Calculated properties

Compound & Space group & Case & Functional & Result \\
\hline
orthorhombic PdNiSi2 & Pmc21, #26 & - & DFT (r2SCAN) & density of states N(E) averaged over approximately E_F ± 0.2 eV 0.236 states/eV per atom \\
monoclinic In2Te & C2/m, #12 & - & DFT (LDA) & density of states N(E) averaged over approximately E_F ± 0.2 eV 0.422 states/eV per atom \\
monoclinic TaW2CN2 & Cm, #8 & - & DFT (LDA) & density of states N(E) averaged over approximately E_F ± 0.2 eV 0.292 states/eV per atom \\
hexagonal dinickel germanide (Ni2Ge) & P63/mmc, #194 & +1% (0001) biaxial strain & hybrid DFT (HSE06) & density of states N(E) averaged over approximately E_F ± 0.2 eV 0.420 states/eV per atom; strain energy E_s 3.080 meV/atom; average in-plane stress (tensile positive) 4.030 GPa \\